{"formula": "Ca2Zn3In", "sg": "Cm", "case": "Ga_In center, 1 in every 4 substituted", "xc": "PBEsol", "substitution energy E_sub [eV]": -0.15}
{"formula": "BaCuPS4", "sg": "I-4", "case": "Ni_Cu center, 1 in every 4 substituted", "xc": "r2SCAN+rVV10", "total magnetization of the cell [Bohr magnetons]": 1, "largest on-site spin moment [Bohr magnetons]": 0.769}
{"formula": "YB2C2", "sg": "I4/mcm", "case": "(101) surface, 12.7 Å film", "xc": "optB86b-vdW", "remark": "doubtful: it includes the strain energy of another functional's geometry", "E_surf [J/m^2]": 1.94}
{"formula": "ordered TiCl1.5Br1.5", "sg": "P-62m", "case": "neutral V_Ti center, supercell size: 24 atoms", "xc": "HSE06+D3(BJ)", "remark": "doubtful", "calculated width of the largest electronic gap close to EF [eV]": 1.328}
{"formula": "ScAuSn(10-10) surface", "sg": "P63mc", "case": "d_slab = 15.7 Å", "xc": "PBEsol", "work function Φ [eV]": 4.68}
{"formula": "Mg3HfNi8", "sg": "Cm", "case": "neutral V_Ni center (site 1 of 4), relative to the pure elements, supercell of 36 atoms", "xc": "PET-OMat-S (machine-learned potential)", "energy of formation [eV]": 1.70}
{"formula": "MnTa2S4Se2", "sg": "P3m1", "case": "vanadium dopant on a Ta site (site 1 of 2), 1 in every 8 substituted", "xc": "rVV10", "remark": "not the ground state", "electronic density of states near the Fermi level (within about 0.4 eV) [states/eV per atom]": 0.577, "electron spin polarization in an energy window around EF [%]": -9.83, "total magnetization of the cell [Bohr magnetons]": 11.43, "largest on-site spin moment [Bohr magnetons]": 2.573}
{"formula": "Ti4VN4(0 0 1) surface", "sg": "I4/m", "case": "d_slab = 8.4 Å", "xc": "HSE06", "remark": "doubtful: it includes the strain energy of another functional's geometry", "E_surf [J/m^2]": 1.66}
{"formula": "layered perovskite potassium tetrafluoronickelate(II)", "case": "(0 0 1) slab, d_slab = 13.0 Å", "xc": "PBEsol", "remark": "not the ground state", "ionisation energy [eV]": 3.75}
{"formula": "dimolybdenum carbide(10-10) surface", "sg": "P-31m", "case": "d_slab = 4.5 Å", "xc": "r2SCAN", "E_surf [J/m^2]": 3.17}
{"formula": "Cd2GeAs4", "sg": "Pnma", "case": "Sb_Cd center, 1 in every 8 substituted", "xc": "optB88-vdW", "remark": "doubtful: it includes the strain energy of another functional's geometry", "substitution energy E_sub [eV]": 1.17}
{"formula": "ordered RhIn0.2Al0.8", "sg": "P4/mmm", "case": "Zn_Al center (site 1 of 2), 1 in every 16 substituted", "xc": "rev-vdW-DF2", "electronic density of states near the Fermi level (within about 0.4 eV) [states/eV per atom]": 0.257}
{"formula": "PuIr3B2", "sg": "P6/mmm", "case": "Pd_Ir center, 1 in every 18 substituted", "xc": "r2SCAN", "remark": "doubtful: it includes the strain energy of another functional's geometry", "substitution energy E_sub [eV]": 0.49}
{"formula": "ordered Cd0.5Zn0.5Te(0 1 0) surface", "sg": "Pmc21", "case": "d_slab = 7.7 Å", "xc": "PBEsol", "ionisation energy [eV]": 5.21}
{"formula": "Y2Cu3Si", "sg": "Pmm2", "case": "In_Si center, 1 in every 4 substituted", "xc": "HSE06", "substitution energy E_sub [eV]": 0.68}
{"formula": "FrK2NbO4", "sg": "I-42m", "case": "neutral Fr vacancy, 32-atom cell, from the pure elements", "xc": "PBEsol", "energy of formation [eV]": 3.93}
{"formula": "LiC2HO2", "sg": "P-1", "xc": "HSE12", "calculated lowest direct bandgap [eV]": 5.375}
{"formula": "ordered Hf0.5Zr0.5Ga3", "sg": "P4/mmm", "case": "neutral V_Ga center (next to 8 Ga, 2 Hf and 2 Zr), relative to the pure elements, supercell of 32 atoms", "xc": "r2SCAN+SOC", "remark": "doubtful: it includes the strain energy of another functional's geometry", "energy of formation [eV]": 0.20}
{"formula": "gallium tantalate", "sg": "Pnc2", "case": "neutral Ga_Ta center, supercell size: 24 atoms", "xc": "r2SCAN+rVV10", "total magnetization of the cell [Bohr magnetons]": 2, "largest on-site spin moment [Bohr magnetons]": 0.706}
{"formula": "Ta3WC3", "sg": "R3m", "case": "(11-20) surface, 7.7 Å film", "xc": "PBEsol", "E_surf [J/m^2]": 3.56}
{"formula": "Pb2SnSe2Te", "sg": "P3m1", "case": "neutral V_Se center (next to 3 Pb and 3 Sn), supercell size: 24 atoms", "xc": "HSE06", "calculated width of the largest electronic gap close to EF [eV]": 0.312, "calculated HOMO-LUMO energy gap ΔEHL [eV]": 0.312}
{"formula": "Co2Ni3Pt5Cu6", "sg": "P1", "xc": "PBEsol+DMFT", "largest paramagnetic-state d-shell local moment at long times [Bohr magnetons]": 1.311, "largest unscreened (instantaneous) d-shell local moment [Bohr magnetons]": 1.777, "quasi-particle mass in units of the bare band mass": 2.303}
{"formula": "ordered ZnIn1.5Al0.5O4", "sg": "R-3m", "case": "neutral V_O center (next to 3 In and 1 Zn), relative to the pure elements, supercell of 28 atoms", "xc": "r2SCAN", "energy of formation [eV]": 4.39}
{"formula": "TaMoCo5Pt", "sg": "Amm2", "xc": "r2SCAN", "electronic density of states near the Fermi level (within about 0.4 eV) [states/eV per atom]": 0.653, "electron spin polarization in an energy window around EF [%]": -7.31, "largest on-site spin moment [Bohr magnetons]": 1.065}
{"formula": "BaIrRhSi2(1 0 0) surface", "sg": "I-4m2", "case": "d_slab = 4.1 Å", "xc": "WC", "work function Φ [eV]": 4.47}
{"formula": "Sr2Ni3", "sg": "Immm", "xc": "PBEsol", "frequency of the lowest Γ-point optical mode (negative values denote imaginary frequencies) [cm⁻¹]": 95.56}
{"formula": "Cr2Al3", "sg": "P4132", "xc": "PBEsol", "isotropic Poisson ratio (VRH)": 0.306, "longitudinal acoustic velocity (polycrystalline average) [km/s]": 7.418, "transverse sound velocity vt of the polycrystalline aggregate [km/s]": 3.923, "θD from elastic constants [K]": 549.3}
{"formula": "Au2Sn2Sb", "sg": "Cmc21", "case": "(010) surface, 12.6 Å film", "xc": "HSE12s", "work function Φ [eV]": 4.42}
{"formula": "IrCuZnGa(1 0 0) surface", "sg": "I-4m2", "case": "d_slab = 3.8 Å", "xc": "r2SCAN", "remark": "doubtful", "work function Φ [eV]": 4.28}
{"formula": "Fe2NiTe2", "sg": "Ibam", "case": "2D sheet, layer count 1", "xc": "r2SCAN+D3(BJ)", "electronic density of states near the Fermi level (within about 0.2 eV) [states/eV per atom]": 0.586, "electron spin polarization in an energy window around EF [%]": -28.05, "largest on-site spin moment [Bohr magnetons]": 3.121}
{"formula": "La3NiSi3(0 1 0) surface", "sg": "Imm2", "case": "d_slab = 6.5 Å", "xc": "LDA", "work function Φ [eV]": 3.72}
{"formula": "Ag5Cu(10-10) surface", "sg": "P-3m1", "case": "d_slab = 12.3 Å", "xc": "HSE06", "calculated bandgap [eV]": 0.00}